First-principles data

Task: estimate the HSE06 result for La2CuInW4O16 [P1, no. 1].
Answer: formation energy -2.3 eV per atom

Task: estimate the r2SCAN+U result for Cu16Cd7PtO32 [I-4, no. 82].
Answer: magnetic moment 0.0 μB per atom